Calculated properties

formula, symmetry, method, result
tetragonal CaCu2Ge2, I4/mmm, r2SCAN+rVV10, energy liberated on incorporation of N2 1.39 eV per molecule
tetragonal BaMn2Bi2, I4/mmm, r2SCAN meta-GGA, energy liberated on incorporation of N2 2.62 eV per molecule; first-step gravimetric N2 capacity 1.4 %